Calculated properties

Task: estimate the HSE12s result for a SnInBr3(10-10) slab (#148) (4.5-Å-thick slab).
Answer: electron affinity χ 2.69 eV

Q: What does GGA-PBEsol give for a freestanding sheet of CdAt2 (#164) (1L)?
A: The electron affinity χ is 3.90 eV.

Q: What does PBEsol+D3 give for a sheet of InGa2Te3 (Cm) (1 layer)?
A: The electron affinity χ is 3.38 eV.

As measured, ZrO2 (phase not stated) has an electron affinity of 2.4 eV.
Q: What does HSE06 give for a zirconia(010) slab (#12) (10.4-Å-thick slab)?
A: The electron affinity χ is 1.80 eV.

Q: What does r²SCAN give for a ZnTlCl3(001) slab (#12) (4.9-Å-thick slab)?
A: The electron affinity χ is 2.67 eV.

Task: estimate the HSE06 result for a beta-bismuth trifluoride(100) slab (16.3-Å-thick slab).
Answer: electron affinity χ 2.53 eV

Task: estimate the GGA-PBEsol result for the (010) surface of Y2ScAlN4 (C2/m) (6.5 Å film) (remark: doubtful: the cells may differ in a second way, such as a distortion that only some of them made, so their differences needn't come from the stated change).
Answer: electron affinity χ 1.91 eV

Q: What does r²SCAN give for a (010)-oriented slab of GaNaK2As2 (~7 Å thick, outermost K replaced by Rb)?
A: The electron affinity χ is 0.98 eV.

Q: What does GGA-PBEsol give for a (100) film of KMnF3 (about 9 Å thick, with H for the outermost F)?
A: The electron affinity χ is 2.47 eV.

Task: estimate the GGA-PBEsol result for a Ruddlesden-Popper ZrBa2O4(100) slab (#139) (8.3-Å-thick slab).
Answer: electron affinity χ 1.00 eV

Task: estimate the HSE03+SOC result for a ZnCd2S2Te(11-20) slab (#156) (8.3-Å-thick slab).
Answer: electron affinity χ 3.81 eV

Q: What does HSE12 give for a sheet of PdGeSe4?
A: The electron affinity χ is 5.00 eV.